According to r2SCAN, the nitrogen vacancy with an added fluorine atom near the interface of SiO$_{2}$ deposited on the polar faces of GaN (3.9 Å into the GaN from interface 1, the Ga face, (0001), of GaN against SiO2) (remark: one site in one model; not checked against measurements) has an E$_{B}$ for F relative to F_i 4.9 Å into GaN (E$_{F}$ at GaN VBM, E$_{B}$ > 0 bound) of 6.77 eV, a F trapping energy relative to the F interstitial 4.9 Å into GaN (positive = bound), E$_{F}$ at the gap center of GaN of 4.41 eV and a binding energy of F (positive for bound) referenced to the F interstitial 4.9 Å deep in GaN, E$_{F}$ at the conduction-band minimum of GaN of 2.76 eV.